InGaZnO4 (amorphous, quench rate = 270 K/ps), O atom (bonded to 1 In and 2 Ga; 2.91 Å from the defect) at an O vacancy holding two H (charge +2; as one H on metal and a hydroxyl; the missing O was bonded to 2 In and 2 Ga; nearest metals Ga at 1.8 Å, In at 2.0 Å, Ga at 2.4 Å, In at 2.6 Å and In at 3.7 Å) by r²SCAN (remark: not checked against measurements; a learned potential made the glass; without the cell's charged background, about 0.2 eV higher per unit of positive charge; with the core hole its sign may differ) -> initial-state O 1s binding-energy shift (relative to its element's mean in the defect-free film) 0.59 eV, initial-state O 1s binding-energy shift (relative to the same atom without the defect) 0.20 eV